Simulation summary

Calculations on LaYPd$_{4}$Si$_{4}$ (P4/mmm, No. 123) with r2SCAN yield an electrons per atom (filled shells, Pd 4d) of 9.3, a band centre from the Fermi level (filled shells, Pd 4d) of -3.81 eV, an electrons per atom (filled shells, Si 3p) of 2.9 and a band centre from the Fermi level (filled shells, Si 3p) of -3.47 eV.
With r2SCAN, we obtain for Mn$_{5}$Pt$_{6}$Ga (Immm, No. 71) an electrons per atom (filled shells, Ga 4p) of 2.5 and a band centre from the Fermi level (filled shells, Ga 4p) of -4.55 eV.
With r2SCAN, we obtain for LaFeGe$_{2}$ (P$\bar{1}$, No. 2) an electrons per atom (filled shells, Ge 4s) of 1.4, a band centre from the Fermi level (filled shells, Ge 4s) of -8.81 eV, an electrons per atom (filled shells, Ge 4p) of 2.9 and a band centre from the Fermi level (filled shells, Ge 4p) of -2.96 eV.
Calculations on LiAgI$_{2}$ (P3m1, No. 156) with r2SCAN+rVV10 yield an electrons per atom (filled shells, Ag 4d) of 9.9, a band centre from the valence band top (filled shells, Ag 4d) of -2.81 eV, an electrons per atom (filled shells, I 5p) of 5.6 and a band centre from the valence band top (filled shells, I 5p) of -2.22 eV.
With r2SCAN+rVV10, we obtain for C$_{20}$H$_{34}$N$_{4}$O$_{4}$S$_{2}$ (P$\bar{1}$, No. 2) an electrons per atom (filled shells, C 2p) of 2.8, a band centre from the valence band top (filled shells, C 2p) of -5.31 eV, an electrons per atom (filled shells, H 1s) of 0.7, a band centre from the valence band top (filled shells, H 1s) of -5.76 eV, an electrons per atom (filled shells, O 2p) of 4.7 and a band centre from the valence band top (filled shells, O 2p) of -4.62 eV.
Calculations on Y6Ni2Pt (Immm) with r2SCAN yield an electrons per atom (filled shells, Y 4d) of 2.1, a band centre from the Fermi level (filled shells, Y 4d) of -1.64 eV, an electrons per atom (filled shells, Ni 3d) of 8.9, a band centre from the Fermi level (filled shells, Ni 3d) of -2.04 eV, an electrons per atom (filled shells, Pt 5d) of 8.9 and a band centre from the Fermi level (filled shells, Pt 5d) of -3.47 eV.
Calculations on MgNi$_{9}$Sb$_{2}$ (P4/mmm, No. 123) with r2SCAN yield an electrons per atom (filled shells, Ni 3d) of 8.9, a band centre from the Fermi level (filled shells, Ni 3d) of -2.02 eV, an electrons per atom (filled shells, Sb 5s) of 1.6, a band centre from the Fermi level (filled shells, Sb 5s) of -11.00 eV, an electrons per atom (filled shells, Sb 5p) of 3.5 and a band centre from the Fermi level (filled shells, Sb 5p) of -5.51 eV.
With r2SCAN, we obtain for Sc$_{6}$P$_{2}$SeS$_{3}$ (C2/m, No. 12) an electrons per atom (filled shells, S 3p) of 4.8 and a band centre from the Fermi level (filled shells, S 3p) of -5.41 eV.
Calculations on CsK$_{4}$AgP$_{2}$ (P6$_{3}$/mmc, No. 194) with r2SCAN+rVV10 yield an electrons per atom (filled shells, Cs 5p) of 5.9, a band centre from the valence band top (filled shells, Cs 5p) of -9.84 eV, an electrons per atom (filled shells, K 3p) of 6.0, a band centre from the valence band top (filled shells, K 3p) of -14.77 eV, an electrons per atom (filled shells, Ag 4d) of 9.8 and a band centre from the valence band top (filled shells, Ag 4d) of -4.20 eV.
Calculations on Sn$_{2}$AsSe$_{4}$ (Cc, No. 9) with r2SCAN+rVV10 yield an electrons per atom (filled shells, Se 4p) of 4.4 and a band centre from the Fermi level (filled shells, Se 4p) of -3.07 eV.
Calculations on BaCaZnIn (F$\bar{4}$3m, No. 216) with r2SCAN yield an electrons per atom (filled shells, Ba 5p) of 6.0, a band centre from the Fermi level (filled shells, Ba 5p) of -13.57 eV, an electrons per atom (filled shells, Zn 3d) of 10, a band centre from the Fermi level (filled shells, Zn 3d) of -7.14 eV, an electrons per atom (filled shells, In 5s) of 1.7 and a band centre from the Fermi level (filled shells, In 5s) of -4.98 eV.
With r2SCAN+rVV10, we obtain for Cs$_{3}$OCl (Pnma, No. 62) an electrons per atom (filled shells, Cs 5p) of 5.9, a band centre from the valence band top (filled shells, Cs 5p) of -8.65 eV, an electrons per atom (filled shells, O 2p) of 5.4, a band centre from the valence band top (filled shells, O 2p) of -0.23 eV, an electrons per atom (filled shells, Cl 3p) of 5.8 and a band centre from the valence band top (filled shells, Cl 3p) of -3.58 eV.